Task: estimate the a hydrogen-like model (on r2SCAN+rVV10's band mass) result for a V_As center in orthorhombic K6Li3Al3Sb2As4 (C222) (remark: a hydrogen-like estimate).
Answer: HSE06 donor charge transition level below the conduction band minimum 0.02 eV

Q: What does the study of a defect in HSE06 (with r2SCAN's lattice and size correction) give for P on S's site in monoclinic Ga2S3 (Cc)?
A: The HSE06 donor charge transition level below the conduction band minimum is 1.83 eV, the EA − E_VBM of the defect (HSE06) is 1.96 eV and the HSE06-calculated depth ΔE of the deepest defect level from the closer of Ec and Ev is 1.11 eV.

Q: What does the study of a defect in HSE06 (with r2SCAN+rVV10's lattice and size correction) give for a H_i center in orthorhombic Cu2GaAlTe4 (Pmn21)?
A: The HSE06 donor charge transition level below the conduction band minimum is 0.93 eV, the EA − E_VBM of the defect (HSE06) is 0.38 eV, the HSE06-calculated depth ΔE of the deepest defect level from the closer of Ec and Ev is 0.38 eV and the HSE06 defect formation energy of interstitial hydrogen in the +1 charge state (Fermi level at the VBM, H2 gas reservoir) is 1.70 eV.

Q: What does the study of a defect in HSE06 (with r2SCAN's lattice and size correction) give for O vacancy in Ti3Te2O12 (P312)?
A: The HSE06 donor charge transition level below the conduction band minimum is 1.57 eV and the energy distance from the anion vacancy's deepest charge transition level to the closer band edge with the HSE06 hybrid functional is 1.57 eV.

Q: What does the study of a defect in HSE06 (with r2SCAN's lattice and size correction) give for a V_N center in monoclinic MgAlGeN3 (P21)?
A: The HSE06 donor charge transition level below the conduction band minimum is 1.97 eV, the EA − E_VBM of the defect (HSE06) is 3.12 eV and the HSE06-calculated depth ΔE of the deepest defect level from the closer of Ec and Ev is 1.97 eV.

Task: estimate the the study of a defect in HSE06 (with r2SCAN+rVV10's lattice and size correction) result for a H_i center in beta-Mg3As2 (P-3m1).
Answer: HSE06 donor charge transition level below the conduction band minimum 0.89 eV, EA − E_VBM of the defect (HSE06) 0.63 eV, HSE06-calculated depth ΔE of the deepest defect level from the closer of Ec and Ev 0.63 eV and HSE06 defect formation energy of interstitial hydrogen in the +1 charge state (Fermi level at the VBM, H2 gas reservoir) 1.29 eV

Task: estimate the the study of a defect in HSE06 (with r2SCAN's lattice and size correction) result for a H_i center in orthorhombic CsAlTiO4 (Pna21).
Answer: HSE06 donor charge transition level below the conduction band minimum 1.80 eV, EA − E_VBM of the defect (HSE06) 4.50 eV, HSE06-calculated depth ΔE of the deepest defect level from the closer of Ec and Ev 1.80 eV and HSE06 defect formation energy of interstitial hydrogen in the +1 charge state (Fermi level at the VBM, H2 gas reservoir) -2.42 eV

Task: estimate the the study of a defect in HSE06 (with r2SCAN's lattice and size correction) result for a Si_Al center in orthorhombic Al3O4F (Cmcm).
Answer: HSE06 donor charge transition level below the conduction band minimum 1.90 eV, EA − E_VBM of the defect (HSE06) 4.94 eV and HSE06-calculated depth ΔE of the deepest defect level from the closer of Ec and Ev 1.90 eV

Q: What does the study of a defect in HSE06 (with r2SCAN+rVV10's lattice and size correction) give for a V_O center in triclinic Hg2OCl2 (P-1)?
A: The HSE06 donor charge transition level below the conduction band minimum is 1.83 eV and the depth of the deepest O vacancy level from the nearest band edge (HSE06) is 0.88 eV.

Task: estimate the a hydrogen-like model (on r2SCAN+rVV10's band mass) result for a V_O center in cubic RaSnO3 (Pm-3m) (remark: a hydrogen-like estimate).
Answer: HSE06 donor charge transition level below the conduction band minimum 0.01 eV and energy distance from the anion vacancy's deepest charge transition level to the closer band edge with the HSE06 hybrid functional 0.04 eV

Task: estimate the the study of a defect in HSE06 (with r2SCAN's lattice and size correction) result for an Ag_Sr center in rhombohedral Sr3Sb2O6 (R-3).
Answer: HSE06 donor charge transition level below the conduction band minimum 2.76 eV, EA − E_VBM of the defect (HSE06) 1.29 eV and HSE06-calculated depth ΔE of the deepest defect level from the closer of Ec and Ev 1.29 eV

Q: What does the study of a defect in HSE06 (with r2SCAN's lattice and size correction) give for a H_i center in orthorhombic BeGeAs2 (Pna21)?
A: The HSE06 donor charge transition level below the conduction band minimum is 0.42 eV, the EA − E_VBM of the defect (HSE06) is 0.67 eV, the HSE06-calculated depth ΔE of the deepest defect level from the closer of Ec and Ev is 0.42 eV and the HSE06 defect formation energy of interstitial hydrogen in the +1 charge state (Fermi level at the VBM, H2 gas reservoir) is 1.55 eV.